DFT results

Calculations on TmOBr in #129 with PBE yield a density of 6.45 g/cc and a decomposition energy (negative if stable) of 8 meV/atom.

Calculations on ThP$_2$S$_6$ in #84 with r2SCAN+rVV10 yield a density of 3.43 g/cc, a decomposition energy (negative if stable) of -29 meV/atom and an atomisation energy per atom of 4.53 eV per atom.

With r2SCAN, we obtain for SrTi$_2$O$_4$ in #63 a density of 5.14 g/cc, a decomposition energy (negative if stable) of 112 meV/atom and an atomisation energy per atom of 6.37 eV per atom.

With PBE, we obtain for Mg2Pt in I4/mcm a density of 6.87 g/cc, a decomposition energy (negative if stable) of 37 meV/atom, an atomisation energy per atom of 3.51 eV per atom and a density of states at the Fermi level of 0.34 per eV per atom.

Calculations on K2FeF7 in I4/mmm with r2SCAN+U yield a density of 2.95 g/cc and a decomposition energy (negative if stable) of 89 meV/atom.

Calculations on LuCo$_4$B$_4$ in #137 with PBE yield a density of 8.78 g/cc, a decomposition energy (negative if stable) of -9 meV/atom, an atomisation energy per atom of 5.98 eV per atom and a density of states at the Fermi level of 0.63 per eV per atom.

Calculations on BaEuO$_2$ in #227 with PBE yield a density of 7.18 g/cc, a decomposition energy (negative if stable) of 23 meV/atom, an atomisation energy per atom of 5.15 eV per atom and a density of states at the Fermi level of 0.85 per eV per atom.

Calculations on Be2(BH4)F3 in P21/c with r2SCAN+rVV10 yield a density of 1.52 g/cc, a decomposition energy (negative if stable) of 27 meV/atom and an atomisation energy per atom of 4.24 eV per atom.

With r2SCAN, we obtain for Pd$_3$HgSn$_8$ in #221 a density of 8.40 g/cc, an atomisation energy per atom of 3.41 eV per atom and a density of states at the Fermi level of 0.401 per eV per atom.

With r2SCAN, we obtain for CsAcMgPoTe$_2$ in #63 a density of 5.25 g/cc, a decomposition energy (negative if stable) of 10 meV/atom and an atomisation energy per atom of 3.57 eV per atom.

With r2SCAN, we obtain for Sr3Co2N3 in I4/mmm a density of 4.87 g/cc, an atomisation energy per atom of 4.31 eV per atom and a density of states at the Fermi level of 0.322 per eV per atom.

With r2SCAN+rVV10, we obtain for K$_2$NiBr$_6$ in #164 a density of 3.92 g/cc, a decomposition energy (negative if stable) of 97 meV/atom and an atomisation energy per atom of 2.77 eV per atom.